- clean Al(110) surface after addition of 4.4 Cl/nm², recoil ejection of Cl from the surface, outermost Cl coordinated to 1 Al of the surface, kicked straight out along the normal, lateral cell area 0.90 nm², 0 K: r2SCAN meta-GGA pre-kick Cl-Al surface-attachment bond length 2.14 Å, Bader charge on the kicked Cl atom before the kick -0.82 e, mean partial charge from Bader analysis on the aluminum attached to it before momentum transfer 0.79 e
- a-In-Zn-O (cation ratio In:Zn = 1:5), Zn atom (bonded to 4 O; to 5 O without the defect; 2.56 Å from the defect) at an O vacancy holding two H (charge +2; as one H on metal and a hydroxyl; the missing O was bonded to 4 Zn; nearest metals Zn at 1.7 Å, Zn at 2.0 Å, Zn at 2.2 Å, Zn at 2.6 Å and In at 3.1 Å): r2SCAN meta-GGA (remark: not checked against measurements; a learned potential made the glass; includes a lasting rearrangement of the glass; without the cell's charged background, about 0.2 eV higher per unit of positive charge; with the core hole its sign may differ) Zn 1s BE shift (initial state only) vs. mean Zn BE of the defect-free film 0.26 eV, Zn 1s BE shift (initial state only, same atom, defective minus pristine) 0.25 eV
- reaction Al(CH3)* → Al* + CH3* on Al/Rh-terminated RhAl(110) precovered with 5.9 P per nm², 1.01 nm² of surface per periodic cell: rev-vdW-DF2 (remark: the surface itself rearranges; the barrier may be too low, as DFT didn't follow the whole path) stretched Al-C bond length in the TS geometry (bond breaking) 2.77 Å, magnitude of the TS imaginary frequency with the slab atoms held fixed 28 cm⁻¹, net adsorbate charge at the transition state from Bader analysis 1.02 e, zero-point energy correction to the forward activation energy -0.04 eV
- monoclinic ZrO2 in P21/c, C on O's site next to Si on Zr's site, charge -1, spin 1/2, on the O site with 4 Zr at a mean 2.21 Å, about C1 symmetry, nucleus: Zr with 6 O at 2.03 to 2.35 Å and 1 C at 2.35 Å, 2.35 Å from the atom with the most spin: HSE06 hybrid DFT (remark: this charge is never the stable one) ⁹¹Zr quadrupole coupling constant C_Q -34.8 MHz, η_EFG 0.78, spin-up minus spin-down electron count in the atom's Voronoi cell 0.021 electrons, s-projected spin magnetization within the atom's PAW sphere 0.001 electrons, site-projected net spin of p character (PAW sphere) 0.001 electrons, d-orbital spin population in the atom's PAW sphere 0.007 electrons
- oxidation of the silicon model compound Si(SiH3)3–H at the Si–H bond with HO2⁻ in water, 2 more waters included explicitly, 1 mol dm⁻³ etchant, oxidation proceeds stepwise: r2SCAN-D4/SMD//B3LYP-D4 (remark: this method missed its lab check) Gibbs free energy of the reactant complex relative to the separated reactants at 25 °C 29.6 kJ/mol, G_rel of the 1st TS (forming Si–O bond, 25 °C, zero at separated reactants) 34.9 kJ/mol, ΔG_IM relative to the sum of the isolated reactants (adduct intermediate, T = 25 °C) 26.7 kJ/mol, ΔG‡ of TS2 for H transfer with O–H formation, Si–H cleavage and O–O cleavage at 25 °C, measured from the separated reactants 45.8 kJ/mol, relative free energy of the product complex (PC) at 25 °C, with the sum of the isolated reactants set to zero -404.3 kJ/mol
- ZnO in P63mc, wurtzite structure, in biaxial tension in (10-10), equal strains in the plane, free along its normal: r2SCAN meta-GGA volumetric strain under a biaxial strain of 12% 10.4 %
- rutile tin dioxide in P4_2/mnm, Re replacing Sn, total spin moment of 1 μB in the +2 charge state and 2 μB in the +1 charge state: HISS (remark: this method missed its lab check) trap level E_t − E_v (+/2+) 2.09 eV, trap depth E_c − E_t (+/2+) 1.96 eV
- gaseous Si(OH)2(OEt), name: ethoxodihydroxosilicon: binary-encounter-Bethe (BEB) theory on G0W0 levels//ωB97X-D3(BJ) (remark: this method missed its lab check) total electron-impact ionization cross section at the peak 14.4 Å²
- alpha-Al2O3 in R-3c, Si on Al's site next to interstitial O, charge 0, spin 1/2, about C1 symmetry, nucleus: O with 4 Al at 1.86 to 1.98 Å, 4.04 Å from the atom with the most spin: HSE06 hybrid DFT (remark: this charge is never the stable one) site-projected net spin of p character (PAW sphere) 0.023 electrons
- Si(CH3)4 + GeH2 → CH3GeH2Si(CH3)2CH3 (insertion, gas phase): ωB97M-V//ωB97X-D3(BJ) reaction enthalpy ΔH_r (298 K) -142.5 kJ/mol, Gibbs free energy change for the reaction at 100 °C and 1 bar -93.1 kJ/mol, Gibbs free energy change for the reaction at 200 °C and 1 bar -79.1 kJ/mol, Gibbs free energy change for the reaction at 300 °C and 1 bar -65.1 kJ/mol, Gibbs free energy change for the reaction at 400 °C and 1 bar -51.2 kJ/mol
- amorphous SiO2 with 4.1 F per nm², etch step (*O)3SiF + CH3F(g) → (*O)2SiF2 + *OCH3 (CH3F breaking the Si-O back bond), at the Si that starts bonded to F at 1.56, O at 1.61, O at 1.62 and O at 1.64 Å, whose 1.61 Å bond breaks, 1.45 nm² cell: transition-state theory on HSE06-D3(BJ)//r2SCAN+rVV10 with a ωB97M-V cluster correction (remark: r2SCAN+rVV10 missed its lab check on barriers; one patch of a glass that a learned potential made; one site of one small amorphous model; other bonds change too; the surface is metastable, as it has a lower form) decadic logarithm of the barrier-crossing frequency per vacant site in s⁻¹ from the gas at 1 Torr and 25 °C -40.1, decadic logarithm of the barrier-crossing frequency per vacant site in s⁻¹ from the gas at 1 Torr and 250 °C -22.0, decadic logarithm of the barrier-crossing frequency per vacant site in s⁻¹ from the gas at 1 Torr and 600 °C -12.1, base-10 logarithm of the first-order rate constant in s⁻¹ for reaction of the adsorbed reactant at 25 °C -34.4, base-10 logarithm of the first-order rate constant in s⁻¹ for reaction of the adsorbed reactant at 250 °C -14.6, base-10 logarithm of the first-order rate constant in s⁻¹ for reaction of the adsorbed reactant at 600 °C -4.0
- aqueous conversion of [Bi(C3H4N2)2(H2O)6]³⁺ (distorted dodecahedral, singlet, ligand bound by 2 ring N, protonated at ring N ×2) to [Bi(C3H4N2)2(H2O)4]³⁺ (octahedral, singlet, ligand bound by 2 ring N, protonated at ring N ×2), balanced by liquid water; ligand, in any protonation state: pyrazole: PBE0-D3(BJ)/SMD//B3LYP-D4 with no outer waters (remark: not checked against measurements) standard-state Gibbs free energy change (25 °C) -3.7 kJ/mol
- amorphous In-Ga-Zn-O (In:Ga:Zn = 1:3:6), Zn atom (neighbours O at 1.89, 1.95 and 2.02 Å; H at 1.71 Å; nearest metal Zn at 2.86 Å; 1.71 Å from the defect) at interstitial H (charge -1; as H on metal; nearest metals Zn at 1.7 Å, Zn at 1.8 Å, Zn at 1.9 Å, Zn at 2.4 Å and Ga at 3.1 Å): r2SCAN meta-GGA (remark: not checked against measurements; a learned potential made the glass; usually not the lowest form at this charge; includes a lasting rearrangement of the glass; without the cell's charged background, about 0.2 eV higher per unit of positive charge; with the core hole its sign may differ) Zn 1s BE shift (initial state only) vs. mean Zn BE of the defect-free film 0.59 eV, Zn 1s BE shift (initial state only, same atom, defective minus pristine) 0.24 eV
- hafnium disilicide in Cmcm, free-standing 2.43 nm thick (010) film, atomic layers: 16, termination: Si on Hf (both faces), unrelaxed first interlayer spacing: 2.10 Å, temperature: 300 K, current direction: [100]: PBEsol on rescaled r2SCAN geometries (remark: not checked against measurements) G_ball/W 13.1 G₀/nm, ballistic conductance per unit area 0.420 ×10¹⁵ S/m², ballistic conductance per unit area normalised by its bulk value 1.12, σ/σ_bulk (same constant τ) 0.958
- Ge(100)-(2×1) with the dangling bond of every dimer atom saturated by one H, Zr atom (in C6H18N3Zr; bonded to 3 N, and to Ge of the surface) of the adsorbed product of the step Ge-H* + Zr(NMe2)4 → Ge-Zr(NMe2)3* + HNMe2, coverage 0.78 × 10¹⁴ cm⁻²: PBEsol ΔSCF on r2SCAN+rVV10 geometries (remark: its lab check passed, but had no case like this; its calibration, in a metal, may not carry over; the product may have lower forms; less sure for a transition metal in a compound) BE(Zr 3d5/2) relative to E_vac of the surface prior to adsorption (single-line experimental calibration) 184.81 eV
- the gas-phase dissociative electron attachment e⁻ + TaFCl4 → TaFCl3 + Cl⁻: CCSD(T)//ωB97X-D3(BJ) (remark: not checked against measurements) thermochemical reaction threshold ΔE(0 K) 0.30 eV
- H-transfer step from adsorbed CH3NH2 to the Pt(111) surface, CH3NH2* → CH2NH2* + H*: RPBE//rev-vdW-DF2 (remark: not checked against measurements) reaction energy for separately adsorbed reactants and products 0.17 eV
- hydroxylated anatase TiO2(001), with 4.7 terminal OH per nm², O atom (bonded to H and P; donating an H bond to O; O-P 1.57 Å) of intact adsorbed BuPO3H2, coverage 0.78 per nm²: HSE06 ΔSCF on r2SCAN+rVV10 geometries (remark: not checked against measurements; the real surface's full reconstruction is left out) core-level O 1s binding-energy shift (relative to O bonded to H and P in gaseous BuPO3H2) -0.91 eV
- the gas-phase abstraction SiH2Cl2 + CF3 → SiHCl2 + CHF3: transition-state theory with Eckart tunneling on PBE0-D3(BJ)//ωB97X-D3(BJ) common logarithm of the high-pressure limiting rate coefficient in cm³ molecule⁻¹ s⁻¹ at 200 °C -14.3
- heterostructure of SiO2 on 4H-SiC with (11-20) substrate orientation, Si atom (bonded to 2 O at 1.64 to 1.69 Å, 1 C at 1.86 Å and 1 Si at 2.48 Å; 1.5 Å from the defect's centre; 0.6 Å into the amorphous SiO2 from the interface) at an O vacancy (charge 0; 1.7 Å into the amorphous SiO2 from the interface) in a stack: r2SCAN ΔSCF on HSE06 geometries (remark: atoms' shifts narrowly missed their lab check; one small model of the interface; the frozen core made Si's shifts 12% too large in test molecules) defect-induced shift in the Si 2p binding energy of the same atom -0.84 eV
- adsorbed N atom on the bare (10-10) surface of ruthenium, coverage of 1.09 × 10¹⁴ cm⁻²: rev-vdW-DF2 (remark: the same calculation in r2SCAN+rVV10 missed its lab check) E_ad (negative values indicate attraction to the surface) -5.96 eV, adsorption energy per half N2 molecule consumed, free N2 as reference -0.80 eV
- one Ag interstitial in organosilicate glass (SiCOH) with one CH3 per Si, charge state +1, E_F at midgap, averaged over the lowest-energy site of each cell: HSE06 on r2SCAN geometries (remark: not checked against measurements; the glass is a bond-switching model) dissolution energy with respect to a free Ag atom -0.38 eV
- amorphous In-Ga-Zn-O (In:Ga:Zn = 10:1:1), O atom (bonded to 4 In; 3.97 Å from the defect) at interstitial H (charge -1; as a hydroxyl; nearest metals Ga at 2.5 Å, In at 2.7 Å, In at 2.9 Å, In at 2.9 Å and In at 2.9 Å): HSE06 on r2SCAN geometries (remark: such values missed their lab check; a learned potential made the glass; metals trap two of the electrons, and in HSE06 such forms are almost never as stable as charge +1; the sign means little, as η is near 1) ¹⁷O QCC (C_Q) 2.44 MHz
- a-In-Zn-O (cation ratio In:Zn = 2:1), In atom (bonded to 6 O; 3.80 Å from the defect) at interstitial H (charge -1; as H on metal; nearest metals Zn at 1.6 Å, Zn at 1.7 Å, In at 2.9 Å, In at 3.3 Å and Zn at 3.6 Å): r2SCAN meta-GGA (remark: such values missed their lab check, which had only other elements; a learned potential made the glass; usually not the lowest form at this charge; includes a lasting rearrangement of the glass) nuclear quadrupole interaction constant C_Q(¹¹⁵In) 223 MHz, quadrupolar asymmetry 0.85